r²SCAN+rVV10 run on Pb₂Fe₂OS₂F₂ [I4/mmm, no. 139], -3% biaxial strain in the (001) plane, other dimensions held finished: largest spin moment on one atom = 3.354 μB